Compound	Space group	Functional	Result
N₅Ti₂VZr₂	I4mm	r²SCAN	N(E) within ~0.2 eV of EF 0.510 states/eV per atom
ordered Cd₀.₃₇₅Zn₀.₆₂₅Te	Cm	HSE	calculated largest Eg near the Fermi energy 1.659 eV; calculated energy separation between the highest filled and lowest empty states 1.659 eV